Calculations on a ferroelectric Pca2_1 HfO2(001) film sandwiched between Ti-terminated TiN(111) electrodes under short-circuit conditions (8 cation planes thick, rock-salt TiN strained to fit the film, abrupt single-domain model, polarization counted from cubic fluorite, with 1/2 O added for each outermost cation at its top interface, polarized toward the top interface, planes counted from the interface that the polarization points away from) with r²SCAN+rVV10 (remark: not checked against measurements) yield a N(E_F) in cation plane 1 of 0.21 per eV per cation, a N(E_F) in cation plane 2 of 0.0099 per eV per cation, a N(E_F) in cation plane 3 of 0.0012 per eV per cation, a N(E_F) in cation plane 4 of 0.00014 per eV per cation, a N(E_F) in cation plane 5 of 0.00024 per eV per cation and a N(E_F) in cation plane 6 of 0.0037 per eV per cation.
With r²SCAN+rVV10, we obtain for FE PbZr0.5Ti0.5O3 (tetragonal, P4mm, (001) orientation) between the Co-terminated faces of two CoAl(001) electrodes shorted together (17 cation planes thick, ending in PbO, ordered alloy, CsCl-type CoAl strained to fit the film, abrupt single-domain model, planes counted from the interface that the polarization points away from) (remark: not checked against measurements) a N(E_F) in cation plane 1 of 0.15 per eV per cation, a N(E_F) in cation plane 2 of 0.032 per eV per cation, a N(E_F) in cation plane 3 of 0.0076 per eV per cation, a N(E_F) in cation plane 4 of 0.0013 per eV per cation, a N(E_F) in cation plane 5 of 0.00031 per eV per cation and a N(E_F) in cation plane 6 of 3.1e-05 per eV per cation.